ωB97X-D3(BJ) run on intermediate of the gas-phase protolysis Ru(Me-amd)2(CO)2 + HI → Ru(Me-amd)I(CO)2 + HMe-amd, singlet, whose only reacting bonds are the old Ru-N and the new H-N; HMe-amd: N,N'-dimethylacetamidine, Me-amd: N,N'-dimethylacetamidinate finished: Ru–N separation for the bond that undergoes scission in the reaction = 2.13 angstrom, Ru-N Mayer bond order (bond broken by the reaction) = 0.84, H–I separation for the bond that undergoes scission in the reaction = 2.31 angstrom, H-I Mayer bond order (bond broken by the reaction) = 0.37, separation of the ruthenium and iodine atoms between which the reaction forms a bond = 4.91 angstrom, Mayer bond order (MBO) of the Ru–I bond created during the reaction = 0.03
ωB97X-D3(BJ) run on gas-phase protolysis Ru(Me-amd)2(CO)2 + HCOOH → Ru(Me-amd)(HCOO)(CO)2 + HMe-amd, HMe-amd: N,N'-dimethylacetamidine, Me-amd: N,N'-dimethylacetamidinate finished: first reactant's reacting Ru–N bond length = 2.09 angstrom, Ru-N Mayer BO (reacting bond, reactant 1) = 1.02, Hirshfeld charge of Ru in the first reactant = 0.42 e, internuclear distance of the reacting H–O bond in the second reactant = 0.97 angstrom, Mayer bond order of the reacting H-O bond in the second reactant = 0.95
ωB97X-D3(BJ) run on product complex of the gas-phase protolysis Ru(Me-amd)2(CO)2 + (CH3)2NNH2 → Ru(CH3N(CH3)NH)(Me-amd)(CO)2 + HMe-amd, singlet; HMe-amd: N,N'-dimethylacetamidine, Me-amd: N,N'-dimethylacetamidinate finished: Ru–N separation for the bond that undergoes scission in the reaction = 2.19 angstrom, Ru-N Mayer bond order (bond broken by the reaction) = 0.37, H–N separation for the bond that undergoes scission in the reaction = 1.65 angstrom, H-N Mayer bond order (bond broken by the reaction) = 0.23, separation of the ruthenium and nitrogen atoms between which the reaction forms a bond = 2.08 angstrom, Mayer bond order (MBO) of the Ru–N bond created during the reaction = 0.72